Simulation summary

At the r2SCAN+rVV10 level, the K2HgSnSe4 (100) surface (space group #121) shows an IP of 5.88 eV. According to r2SCAN+rVV10, the BaSm2Se4 (100) surface (space group #62) (remark: 4f levels left out) has an IP of 4.78 eV. At the r2SCAN+U+rVV10 level, the CaCu2O2 (100) surface (space group #141) shows an IP of 4.38 eV. According to r2SCAN+rVV10, the (001) surface of HgAlI4 (space group P-1) has an IP of 6.49 eV. At the r2SCAN+rVV10 level, the (010) surface of AgZnInSe3 (space group Cm) shows an IP of 5.74 eV. According to r2SCAN+rVV10, the LiZnAsO4 (100) surface (space group #82) has an IP of 8.13 eV. According to r2SCAN meta-GGA, the LiGe2N3 (110) surface (space group #36) has an IP of 5.88 eV. According to r2SCAN+U, the BaDy2MnO5 (011) surface (space group #62) (remark: 4f levels left out) has an IP of 2.99 eV.